{"compound": "Se2W", "system": "substitutional Nb on the W site in a sheet, with 25% niobium", "method": "DFT-LDA", "height difference Δz between the highest and lowest atoms [Å]": 3.368, "mean distance between the dopant and its 6 nearest neighbours [Å]": 2.549, "relative change in area per atom [%]": 1.668}
{"compound": "Ta2WSi6", "space_group": "C222", "system": "(001) surface, 13.0 Å film", "method": "DFT (PBEsol)", "⟨d_NN⟩ [Å]": 2.542, "z_max − z_min of the slab's atomic positions [Å]": 10.99, "shortest interatomic distance [Å]": 2.510}
{"compound": "N3Nb2RuW", "space_group": "#44", "method": "DFT (PBEsol)", "atomic volume [Å3/atom]": 11}
{"compound": "Ag2CuSn", "space_group": "Pmn21", "system": "(100) surface, 6.9 Å film", "method": "DFT (PBE)", "remark": "doubtful: it includes the strain energy of another functional's geometry", "specific surface energy [J/m^2]": 0.7}